{"formula": "monoclinic HfO2", "sg": "P21/c", "case": "Ca on Hf's site next to Nb on Hf's site", "xc": "DFT (r2SCAN)", "minimum computed energy of the pair at 4.54 Å relative to the pair at its shortest separation (total charge -1) [eV]": 0.32}
{"formula": "cubic diamond (C)", "case": "nitrogen on a lattice site adjacent to boron on a lattice site (N_C–B_C)", "xc": "DFT (r2SCAN)", "minimum computed energy of the pair at 2.52 Å relative to the pair at its shortest separation (total charge 0) [eV]": 1.24, "minimum computed energy of the pair at 2.95 Å relative to the pair at its shortest separation (total charge 0) [eV]": 1.39, "minimum computed energy of the pair at 3.56 Å relative to the pair at its shortest separation (total charge 0) [eV]": 1.51}